* Co3Pt2Cu3 (space group P4mm): PET-OMat-S (machine-learned potential) stiffness matrix element C44 98.01 GPa, Poisson's ratio (Hill) 0.313, longitudinal wave velocity of the polycrystalline aggregate 4.644 km/s, polycrystalline shear wave velocity 2.424 km/s, Debye temperature ΘD from the average sound velocity 347.2 K
* ScNiAs (space group F-43m): DFT (LDA) stiffness matrix element C44 83.40 GPa, Poisson's ratio (Hill) 0.261, longitudinal wave velocity of the polycrystalline aggregate 6.215 km/s, polycrystalline shear wave velocity 3.533 km/s, Debye temperature ΘD from the average sound velocity 469.5 K
* Mg5S4Se (space group R3m): MACE-MPA-0 (machine-learned potential) stiffness matrix element C44 16.27 GPa
* Al3As2Sb (space group P3m1): SevenNet-0+D3(BJ) (machine-learned potential) stiffness matrix element C44 16.56 GPa, Poisson's ratio (Hill) 0.340, empirically estimated Vickers hardness 3.374 GPa, longitudinal wave velocity of the polycrystalline aggregate 4.839 km/s, polycrystalline shear wave velocity 2.380 km/s, Debye temperature ΘD from the average sound velocity 273.1 K